Calculated properties

- BaSn2S5 (Pccn), (011) surface, ending in S over S and S, from the bulk band edges: HSE06 electron affinity χ 4.12 eV
- hafnium oxide HfO2 (P42/nmc, No. 137), (001) face, O-terminated, with Hf beneath, from the bulk band edges: r2SCAN electron affinity χ 3.04 eV; vs measured: HfO2 (phase not stated): electron affinity = 2.5 eV
- La2O2Te (I4/mmm), (001) surface, ending in half a plane of Te over La, from the bulk band edges: r2SCAN electron affinity χ 3.67 eV
- BaHfN2 (P4/nmm), (100) surface, ending in BaHfN2 over BaHfN2, from the bulk band edges: r2SCAN electron affinity χ 1.25 eV
- beta-LaSc3(BO3)4 (R32), (01-12) surface, ending in half a plane of O over ScB, half a plane of O and O, from the bulk band edges: r2SCAN electron affinity χ 1.51 eV
- bismuth sulfide BiS2 (C2/m, No. 12), (001) face, S-terminated, with S and Bi beneath, from the bulk band edges: HSE06 electron affinity χ 4.45 eV
- double perovskite Ba2InO6Sb, (100) face, InSbO4-terminated, with O beneath, from the bulk band edges: r2SCAN electron affinity χ 4.38 eV
- SrSnSiO5 (C2/c), (10-2) surface, ending in 2 O over SrSnSiO, from the bulk band edges: r2SCAN electron affinity χ 2.89 eV
- K2B12F12 (C2/c), (010) surface, ending in 2 F over half a plane of K and 2 F, from the bulk band edges: HSE06 electron affinity χ 2.94 eV
- hexagonal Br3La, (21-30) face, terminated by 2 Br, with Br and La beneath, from the bulk band edges: HSE06 electron affinity χ 3.25 eV
- LiLa4NiO8 (Cmmm), (110) surface, ending in half a plane of Li over La, from the bulk band edges: HSE06 electron affinity χ 0.82 eV
- weberite-type Gd3NbO7 (C2221, No. 20), (110) face, O-terminated, with 2 O beneath, from the bulk band edges: r2SCAN electron affinity χ 2.91 eV
- Ca2LaSbO6 (P21/c), (010) surface, ending in O over O and O, from the bulk band edges: r2SCAN electron affinity χ 1.55 eV
- Ge2LiN3 (Cmc21, No. 36), (110) face, LiGeN-terminated, with N beneath, from the bulk band edges: r2SCAN electron affinity χ 2.51 eV
- Ba2CoCu2O2S2 (I4/mmm, No. 139), (101) face, S-terminated, with Cu beneath, from the bulk band edges: r2SCAN electron affinity χ 2.48 eV
- PbC2O4·2H2O (Pnma, No. 62), (011) face, terminated by H (out of OH), with O (out of OH) and H beneath, from the bulk band edges: HSE06 electron affinity χ 2.21 eV
- Cs3U2O6(PO4) (C2/c), (100) surface, ending in O over Cs, from the bulk band edges: r2SCAN electron affinity χ 2.82 eV
- F3Mg3N (Pm-3m, No. 221), (110) face, terminated by a half layer of Mg2F2, with MgNF beneath, from the bulk band edges: HSE06 electron affinity χ -0.99 eV
- copper aluminum selenide CuAlSe2 (P42/m, No. 84), (101) face, Se-terminated, with AlSe beneath, from the bulk band edges: r2SCAN+rVV10 electron affinity χ 3.35 eV
- strontium aluminum sulfide SrAl2S4 (Fddd, No. 70), (010) face, terminated by a half layer of Sr, with S beneath, from the bulk band edges: r2SCAN electron affinity χ 2.08 eV
- FNaO4SZn (C2/c, No. 15), (100) face, O-terminated, with O and NaZnSF beneath, from the bulk band edges: HSE06 electron affinity χ 2.00 eV
- F12Sb2Zn (P-1, No. 2), (011) face, F-terminated, with F and F beneath, from the bulk band edges: HSE06 electron affinity χ 6.11 eV
- AsRuSb (Pmn21, No. 31), (010) face, As-terminated, with Ru beneath, from the bulk band edges: HSE06 electron affinity χ 4.94 eV
- hexagonal BiNa3 (P63/mmc, No. 194), (0001) face, Na-terminated, with NaBi beneath, from the bulk band edges: r2SCAN+rVV10 electron affinity χ 2.63 eV